DFT results

With r2SCAN+rVV10, we obtain for a surface Ge atom (bonded to 4 Ge, and to Zr of the adsorbate; 1.7 Å below the adsorbate-free surface's top heavy atom) beside the adsorbed product of the step Zr(NMe2)4 → Zr(NMe2)3* + NMe2* on clean (100) surface of germanium with p(2×2) ordering of buckled dimers (coverage = 0.78/nm2) (remark: the product may have lower forms) a length of the shortest germanium–germanium bond of 2.45 Å, a length of the longest germanium–germanium bond of 2.53 Å and a length of the Ge-Zr bond to the adsorbed species of 3.22 Å.